HSE06 predicts that As on Ga's site with added H near the interface of Al2O3 on cation-terminated In0.5Ga0.5As(001) (3.1 Å into the In0.5Ga0.5As from interface 1, the upper cation-terminated (001) face of In0.5Ga0.5As against Al2O3) (remark: one site in one model; the passivant doesn't stay bonded at the defect; not checked against measurements) has a binding energy of H relative to an interstitial H 7.3 Å into the In₀.₅Ga₀.₅As, EF at the VBM of In₀.₅Ga₀.₅As (positive = bound) of 0.22 eV and an energy to release H into an interstitial site 7.3 Å into In₀.₅Ga₀.₅As, Fermi level mid-gap in In₀.₅Ga₀.₅As of 0.71 eV.